Calculated properties

two-monolayer pseudomorphic Mo film on Ru(0001) | PBEsol (remark: the added element's arrangement is assumed) | workfunction 5.07 eV